Calculated properties

formula	symmetry	system	method	remark	result
two-atom system of uncharged Sb and Os in free space	-	pair energy minus the sum of the isolated-atom energies, lowest state found	scalar-relativistic MP2	not checked against measurements; lacks spin-orbit coupling, which matters here	interaction energy (1.1 Å apart) 194.4 eV; interaction energy (1.2 Å apart) 125.3 eV; interaction energy (1.3 Å apart) 80.80 eV; interaction energy (1.4 Å apart) 51.25 eV; interaction energy (1.5 Å apart) 32.16 eV; interaction energy (1.6 Å apart) 19.45 eV
HN(CH3)2 adsorbed on Al-terminated RuAl(100)	-	-	optB88-vdW//rev-vdW-DF2	the same calculation in rev-vdW-DF2 missed its lab check	adsorption energy (negative if bound) -1.18 eV; formation energy (against CH4(g), NH3(g) and H2(g)) 0.70 eV
bond cleavage in TaF<sub>3</sub>* yielding TaF<sub>2</sub>* + F* on ε-TaN(10-11) terminated by N atoms	-	-	harmonic transition-state theory on optB88-vdW//rev-vdW-DF2	the same calculation in rev-vdW-DF2 missed its lab check on barriers	log10 of the forward rate constant in s⁻¹ (200 °C) 8.4; log10 of the forward rate constant in s⁻¹ (300 °C) 9.1; log10 of the forward rate constant in s⁻¹ (400 °C) 9.7; log10 of the backward rate constant in s⁻¹ (300 °C, per site at unit coverages) 4.3; log10 of the reaction probability per collision from the gas (300 °C) 0.0
gaseous c-C4H2F6	-	name: 1,1,2,2,3,3-hexafluorocyclobutane	r²SCAN-D4//ωB97X-D3(BJ)	not checked against measurements	adiabatic ionization energy (the cation is rearranged) 10.27 eV
F atom elimination from gaseous CF<sub>2</sub>=CH upon electron capture to leave the C<sub>2</sub>HF⁻ anion	-	parent molecule: 2,2-difluorovinyl radical	ωB97M-V//ωB97X-D3(BJ)	not checked against measurements	thermochemical threshold energy at 0 K 3.00 eV
gas-phase reaction Si(CH3)3(OC(CF3)(CHC(CF3)(O))) → Si(CH2)(CH3)(OC(CF3)(CHC(CF3)(O))) + CH4	-	-	PBE0-D3(BJ)	the same calculation in ωB97M-V missed its lab check on main-group barriers	activation enthalpy at 298 K (one step) 330.7 kJ/mol; activation entropy at 298 K and 1 bar (one step) -24 J/(mol K)
gaseous NiCl2(NHMe2)	-	-	PBE0-D3(BJ)	-	dipole moment 5.45 D; HOMO energy -7.74 eV; theoretical HOMO-LUMO gap 4.58 eV; zero-point energy 258.0 kJ/mol; standard entropy at 298 K 415 J/(mol K); harmonic wavenumber of the strongest infrared band 1010 cm-1
the gas-phase dissociation SiH2(NEt2)⁺ → SiH2 + NEt2⁺ (rearranged)	-	-	ωB97M-V//ωB97X-D3(BJ)	not checked against measurements	dissociation energy at 0 K 1.86 eV
alpha-quartz SiO<sub>2</sub>	P3<sub>2</sub>21, #154	O vacancy (V<sub>O</sub>), ground-state configuration in each charge state	HSE06	not checked against measurements	relaxation volume (charge 0) -11.5 Å³; slope of the formation energy with tensile biaxial strain in the (001) plane (charge 0) 38 meV/%; slope of the formation energy with tensile strain under uniaxial stress along [100] (charge 0, minimum over orientations) 2 meV/%; slope of the formation energy with tensile strain under uniaxial stress along [100] (charge 0, maximum over orientations) 51 meV/%
an isolated pair of neutral C and Fe atoms	-	lowest electronic state found, head-on collision, by centre-of-mass energy	scalar-relativistic r²SCAN	not checked against measurements	distance of closest approach (at 1 eV) 1.172 Å; distance of closest approach (at 3 eV) 1.127 Å; distance of closest approach (at 10 eV) 1.023 Å; distance of closest approach (at 30 eV) 0.876 Å; distance of closest approach (at 100 eV) 0.690 Å; distance of closest approach (at 300 eV) 0.520 Å
the reaction SiHI2* → SiI2* + H* on Si-terminated tetragonal MoSi2(112)	-	-	RPBE//rev-vdW-DF2	not checked against measurements; a pose with a barely broken bond is lower	reaction energy (each species adsorbed separately) -0.21 eV
clean MgO(100)	-	intact adsorbed SiH2Cl2, adsorption density 0.71 nm⁻²	r²SCAN on r²SCAN+rVV10 geometries	a bond of the surface opens	shift of the vacuum level by the adsorbate (relative to the adsorbate-free surface) 0.94 eV
monoclinic P21/c ZrO<sub>2</sub> co-doped with Lu (3.12%) and Nb (3.12%) on the cation sublattice	-	fully relaxed Zr<sub>30</sub>LuNbO<sub>64</sub> supercell, one special quasi-random structure	HSE06 on r²SCAN+rVV10 geometries	not checked against measurements	highest filled level relative to the polar Pca21 phase's (aligned at the anions) -0.01 eV; lowest empty level relative to the polar Pca21 phase's (aligned at the anions) -0.08 eV
acetic acid adsorbed on TiN(111), with a full layer of O in the places of the next N	-	1.08 intact molecules per nm²	vdW-DF2	an idealized termination; at best metastable, as a reacted form is lower in r2SCAN+rVV10; a bond of the surface opens	shortest bond from adsorbate O to surface Ti 2.05 Å
the aqueous cleavage of the Si-N bond of Si(NH2)3-N(CH3)SiH3 (a cluster model of SiCN) by HF	-	3 further explicit waters, etchant at 1 mol/L, associative path	ωB97M-V/C-PCM//B3LYP-D4	this method missed its lab check; the change with temperature is unreliable; probably overstates the barrier, as another protonated group would leave first; ωB97M-V's Si-N barriers are far below those from measured etch rates	log10 of the Eyring rate per bond in s⁻¹ (80 °C, 1 mol/L of etchant) 5.5
free-standing (101) slab of tetragonal (P42/nmc) ZrO<sub>2</sub> with 5 cation layers	-	orientation given for a 3.6 × 3.6 × 5.2 Å bulk cell, uncapped film at its equilibrium in-plane lattice constants, areas referred to the as-cut film	r²SCAN+rVV10	not checked against measurements	effective coordination number in cation layer 1 (counted from the surface, mean of both faces) 6.5; effective coordination number in cation layer 2 (counted from the surface, mean of both faces) 7.2; effective coordination number in cation layer 3 (counted from the surface, mean of both faces) 7.0
Ca1 Pd1 Si1	P2<sub>1</sub>/c, #14	crystal structure from r2SCAN, cell edges b, a, c in order of increasing length	r²SCAN + SOC	-	product ρλ of resistivity and mean free path (constant mean free path, from the conductivity's mean over directions) 26.8 ×10⁻¹⁶ Ω m²
amorphous InGaZnO4	-	Ga atom (bonded to 5 O; 3.57 Å from the defect) at interstitial H (charge -1; as H on metal; nearest metals Ga at 1.9 Å, In at 1.9 Å, Ga at 3.2 Å, Ga at 3.2 Å and Ga at 3.4 Å)	LAK on r²SCAN geometries	such values missed their lab check; a learned potential made the glass; usually not the lowest form at this charge; includes a lasting rearrangement of the glass	quadrupole coupling C_Q of ⁷¹Ga -19.4 MHz
substitutional As on the Si site at the Si-terminated CoSi<sub>2</sub>(111)/Ru(0001) coincidence interface	-	1 solute per 0.86 nm², 7:13 surface unit cell match, twist angle 5.2°, Ru strain 2% and 2%	RPBE	the same calculation in r2SCAN missed its lab check; an idealized interface, with no sites tried inside the Ru; the conductor would break within itself first	Rice-Wang change in the work of separation per solute atom (negative if embrittling) (solute on the CoSi2 fracture surface) -1.18 eV
reactant complex of the gas-phase reaction Ru(dmbd)(CO)2 + SiH3NHSiH3 → RuH(N(SiH3)2)(dmbd)(CO)2	-	singlet; second reactant: a molecular model of an imide bridge; surface modeled: silicon nitride; dmbd: 2,3-dimethylbutadiene	ωB97X-D3(BJ)	-	H-N distance (bond that the reaction breaks) 1.01 Å; H-N Mayer bond order (bond that the reaction breaks) 0.91; Ru-H distance (bond that the reaction forms) 3.57 Å; Ru-H Mayer bond order (bond that the reaction forms) 0.00; Ru-N distance (bond that the reaction forms) 3.45 Å; Ru-N Mayer bond order (bond that the reaction forms) 0.00
Ca2InN	Cmcm	r2SCAN structure, axes a < c < b	LAK	-	ballistic conductance per area (across the (111) plane) 0.291 ×10¹⁵ S/m²
CoSi<sub>2</sub>(111) without adsorbates, its outer trilayer consisting of one Co plane between two Si planes	-	surface Si atom (bonded to 3 Co and Si, and to N of the adsorbate; 0.1 Å above the adsorbate-free surface's top heavy atom; one of 2 alike) beside intact adsorbed ZrCp(NMe2)3, adsorption density 0.91 nm⁻²	RPBE ΔSCF on r²SCAN+rVV10 geometries	its lab check passed, but had no case like this	core-level Si 2p3/2 binding energy (from the Fermi level, calibrated to one measured line) 99.48 eV; core-level Si 2p3/2 binding-energy shift (relative to the substrate's own line) -0.02 eV
aqueous cleavage of the B-N bond of B(OH)2-NHBH2 (a cluster model of boron nitride) by HF2⁻	-	associative pathway, 3 additional explicit waters, etchant concentration 1 mol/L	ωB97M-V/C-PCM//B3LYP-D4	this method missed its lab check	Gibbs energy of the reactant complex relative to the separated reactants (25 °C) 16.6 kJ/mol; Gibbs energy of the first transition state relative to the separated reactants (B-F forms, 25 °C) 46.8 kJ/mol; Gibbs energy of the first intermediate relative to the separated reactants (adduct, 25 °C) 23.9 kJ/mol; Gibbs energy of the second transition state relative to the separated reactants (H transfer, 25 °C) 67.9 kJ/mol; Gibbs energy of the second intermediate relative to the separated reactants (adduct, 25 °C) 65.7 kJ/mol; Gibbs energy of the product complex relative to the separated reactants (25 °C) -31.1 kJ/mol
the gas-phase dissociative ionization e⁻ + Nb(OH)3 → Nb(OH)2⁺ + OH + 2 e⁻	-	-	PBE0-D3(BJ)//ωB97X-D3(BJ)	not checked against measurements; a ground state's spin is unsure	thermochemical threshold energy at 0 K 11.31 eV